When a free-standing (011) film of 8 cation layers cut from monoclinic (P21/c) ZrO2 (with 1 × (O replaced by 2 F) on each face per 38 Å² cell) is calculated with r²SCAN+rVV10 (remark: not checked against measurements), the surface stress along the 5.13 Å cell edge (tensile positive) is -1.56 N/m, the surface stress component perpendicular to the 5.13 Å axis (positive in tension) is 1.81 N/m and the magnitude of the surface shear stress along the 5.13 Å cell edge is 0.02 N/m.